crystal  space group  system  method  result
LaPS  No. 62  -  HSE06 hybrid DFT  calculated band gap 0.76 eV
Zr2C  P-3m1  -  rMS-RPBEl  electronic DOS in a window of about ±0.2 eV centered on the Fermi energy 0.648 states/eV per atom; mean Fermi speed 3.039 10⁵ m/s
La-Co-In compound LaCoIn5  No. 123  -  PET-OMat-S (machine-learned potential)  cell volume per atom 24.0 A^3/atom
Ta-Mo-Ir-Co compound TaMoIr2Co4  No. 65  -  PET-OMat-S (machine-learned potential)  K0 255 GPa
Ni-Au compound Ni4Au3  No. 139  spins ferromagnetic  DFT (PBEsol)  enthalpy of formation 0.09 eV per atom
Hg5ZnSe5Te  No. 143  +2% biaxial strain in the (0001) plane  r2SCAN50  calculated lowest direct bandgap 2.396 eV
Y5HfN6  C2/m  -  HSE12s  cell volume per atom 13.8 A^3/atom
magnesium copper bismuth antimonide (Mg2Cu2BiSb)  No. 115  -  DFT (PBEsol)  calculated band gap 0.00 eV